Simulation summary

With r²SCAN+rVV10, we obtain for the band of the symmetric N-H stretch of hydrogen-bonded NH2 bonded to N (one mode per cell) at the reacting site after the step N-MoF5* + N2H4 → N-MoF4(NHNH2)* + HF (earlier: MoF6 binds at N-H and loses F as HF; one surface proton had also moved) on β-Si3N4(0001) with 6.0 NH2 and 6.0 NH per nm² (1.5 nm² cell) (remark: not checked against measurements; the product may have lower forms) an infrared intensity (per cell, field normal to the surface) of 9.3 km/mol.
Calculations on the band of the O-H stretch of hydrogen-bonded OH bonded to Si (the 3rd highest in wavenumber of 3 such; one mode per cell) at the reacting site before the step O-H* + HfCl4 → O-HfCl3* + HCl on amorphous SiO2 with 4.1 OH per nm² (1.5 nm² cell) with PBEsol (remark: not checked against measurements; one small patch, and a learned potential made the glass; rough, from few k-points) yield an infrared intensity (per cell, summed over both in-plane directions) of 2700 km/mol.
With PBEsol, we obtain for the band of the symmetric C-H stretch of CH3 bonded to C (3 modes per cell) at the reacting site after the step O-H* + Hf(NEtMe)4 → O-Hf(NEtMe)3* + HNEtMe on dimerized Ge(100)-(2×1) slab with one Ge–OH and one Ge–H bond per dimer (all Ge–OH on the same side of the row) (computational cell 1.3 nm² in area) (remark: not checked against measurements; the product may have lower forms) an infrared intensity (per cell, field normal to the surface) of 5.0 km/mol.
With r²SCAN+rVV10, we obtain for the band of the bend of SiH bonded to three Si (4 modes per cell) at the reacting site after the step SiH3Cl(g) → SiH3* + Cl* (at two bonded surface atoms (bare Si and bare Si)) on Si(110) slab with H atoms on the remaining surface sites (computational cell 1.3 nm² in area) (remark: not checked against measurements; this method's intensities are noisy on Si and Ge, and weak ones by twofold or more; the product may have lower forms) an infrared intensity (per cell, field normal to the surface) of 2.0 km/mol.
Calculations on the band of the rock of CH3 bonded to O (2 modes per cell) at the reacting site after the step O-H* + Hf(MeCp)2Me(OMe) → O-Hf(MeCp)2(OMe)* + CH4 on hydroxylated α-Al2O3(0001), with 15.3 bridging OH per nm² (1.4 nm² cell) with PBEsol (remark: not checked against measurements; the product may have lower forms) yield an infrared intensity (per cell, field normal to the surface) of 27 km/mol.
Calculations on the band of the antisymmetric Si-H stretch of SiH3 bonded to Si (4 modes per cell) at the reacting site after the step Si2H6(g) → SiH3* + SiH3* (at the two atoms of one dimer (bare Si and bare Si)) on Si0.5Ge0.5(001)-(2×1) with all other surface sites capped by H (computational cell 2.5 nm² in area) with rev-vdW-DF2 (remark: not checked against measurements; the product may have lower forms) yield an infrared intensity (per cell, field normal to the surface) of 15 km/mol.
With PBEsol, we obtain for the band of the P-H stretch of PH bonded to two In and P (4 modes per cell) on InP(100)-(2×2), ending in P dimers with one H each (computational cell 1.4 nm² in area) (remark: not checked against measurements) an infrared intensity (per cell, field normal to the surface) of 8.8 km/mol.
Calculations on the band of the bend of NH bonded to three Ti (mixed with the skeletal bend at NH bonded to three Ti; the 3rd highest in wavenumber of 3 such; 17 modes per cell) on TiN(111), with a full layer of NH in the places of the next N (computational cell 0.9 nm² in area) with rev-vdW-DF2 (remark: not checked against measurements; an idealized termination) yield an infrared intensity (per cell, field normal to the surface) of 0.1 km/mol.
With PBEsol, we obtain for the band of the O-H stretch of hydrogen-bonded OH bonded to two Hf (one mode per cell) at the reacting site before the step O-H* + ZnEt2 → O-ZnEt* + C2H6 on hydroxylated (-111)-oriented monoclinic HfO2 surface with 2.3 × 10¹⁴ terminal and 2.3 × 10¹⁴ bridging OH per cm² (computational cell 1.3 nm² in area) (remark: not checked against measurements) an infrared intensity (per cell, field normal to the surface) of 47 km/mol.